Calculated properties

When a t-HfO₂ (101) slab in vacuum (P42/nmc, 5 cation layers) (indexed on a 3.6 × 3.6 × 5.2 Å cell, with 2 H2O taken up on each face per 45 Å² cell) is calculated with r2SCAN on r2SCAN+rVV10 geometries (remark: not checked against measurements; it may have no barrier to the lower form; sensitive to the arrangement of H; only metastable), the magnitude of the difference between its faces' vacuum levels is 0.01 eV.

When the isolated neutral Fe–Hf diatomic system (lowest electronic state found, spin-unrestricted) is calculated with scalar-relativistic Hartree-Fock (remark: unlike r2SCAN's), the net number of unpaired spins (1.8 Å apart) is 2.

We ran r²SCAN on Cl on O's site in amorphous In-Ga oxide (In:Ga = 1:2) (at an O site originally bonded to Ga at 1.82 Å, In at 2.10 Å, In at 2.21 Å) (remark: a learned potential made the glass; not checked against measurements; one site in one model; includes a lasting rearrangement of the glass) and found that its transition level below conduction band (+1/-1) is -0.74 eV.

When TaO(OH)₂–OTaO(OH)₂ + H₃O⁺(aq) (Ta–O acid hydrolysis, Ta₂O₅ cluster model) (no further explicit waters, etchant at 1 mol/L, hydrolysis) is calculated with ωB97M-V/SMD//B3LYP-D4 (remark: this method missed its lab check; the metal has fewer neighbors than in many solids, so may react far more easily than its film; the metal may hold too few waters; with so few waters the separated reactants lie too high, so the etchant seems too reactive; ωB97M-V's barriers on metals are below measured ones; forms with a further bridge, which can be much lower, were left out), the gas-phase electronic part of the Gibbs energy barrier at 25 °C is 104.3 kJ/mol, the continuum solvation part of the Gibbs energy barrier at 25 °C is -42.3 kJ/mol, the zero-point part of the Gibbs energy barrier at 25 °C is -4.4 kJ/mol, the thermal enthalpy part of the Gibbs energy barrier at 25 °C is -2.4 kJ/mol and the entropic (-TΔS) part of the Gibbs energy barrier at 25 °C is 4.1 kJ/mol.

We ran r²SCAN on a Ga atom (bonded to 4 O; 3.77 Å from the defect) at interstitial H (charge -1; as H on metal; nearest metals Zn at 1.7 Å, Zn at 1.7 Å, In at 2.5 Å, Ga at 3.0 Å and Zn at 3.2 Å) in amorphous In-Ga-Zn oxide (In:Ga:Zn = 2:1:1) (remark: such values missed their lab check; a learned potential made the glass; usually not the lowest form at this charge) and found that its quadrupole coupling C_Q of ⁷¹Ga is 22.6 MHz and its field-gradient asymmetry η is 0.67.

We ran HSE06 on r2SCAN geometries on an O atom (bonded to 1 In and 2 Ga; 3.11 Å from the defect) at an O vacancy holding one H (charge +1; as H on metal; the missing O was bonded to 3 In; nearest metals In at 1.9 Å, In at 2.2 Å, In at 2.3 Å, Ga at 2.9 Å and Ga at 3.5 Å) in a-InGaZnO₄ model prepared by cooling at 3 K/ps (remark: such values missed their lab check; a learned potential made the glass) and found that its quadrupole coupling C_Q of ¹⁷O is 5.37 MHz.

We ran DD-r2SCAN on a Cu interstitial defect in alpha-quartz SiO₂ (net spin 0 μB at charge +1 and 1 μB at charge 0) (remark: one charge is never the lowest (negative U); one vibration describes it poorly; such values missed their lab check) and found that its Huang Rhys factor (charge +1, from the geometry of charge 0) is 150, its effective phonon energy (charge +1, along the +1/0 configuration coordinate) is 20 meV, its effective phonon energy (charge 0, along the +1/0 configuration coordinate) is 18 meV and its emission width at 0 K (hole capture at charge 0) is 0.65 eV.

When the gas-phase dissociation CHBrI2⁻ → CHBrI⁻ + I is calculated with ωB97M-V//ωB97X-D3(BJ) (remark: not checked against measurements), the dissociation energy at 0 K is 1.48 eV.